Calculated properties

[PBEsol+DMFT] NiFe3 (No. 223), Pt_Ni defect, x_Pt = 25%: largest lasting magnetic moment of any d shell in the paramagnetic regime = 2.080 μB, largest instantaneous d-electron local moment = 2.522 μB
[PBEsol+DMFT] Co2Ir3Ru2 (No. 12): largest lasting magnetic moment of any d shell in the paramagnetic regime = 0.550 μB, largest instantaneous d-electron local moment = 1.604 μB, m*/m_band = 1.483
[PBEsol+DMFT] CuAu-type PtNi: largest lasting magnetic moment of any d shell in the paramagnetic regime = 0.307 μB, largest instantaneous d-electron local moment = 1.062 μB
[PBEsol+DMFT] CrNb5CN5 (No. 6), Ti_Nb defect (site 2 of 5), on 1 of 10 sublattice sites (remark: not the ground state): largest lasting magnetic moment of any d shell in the paramagnetic regime = 2.987 μB, largest instantaneous d-electron local moment = 3.251 μB